First-principles data

* amorphous HfO2 with 6.7 OH per nm², reaction O-H* + MoOCl4 → O-MoOCl3* + HCl, 1.19 nm² cell: optB88-vdW//r2SCAN+rVV10 (remark: not checked against measurements; one patch of a glass that a learned potential made) reaction energy (from the separated reactants to the separated products) -1.41 eV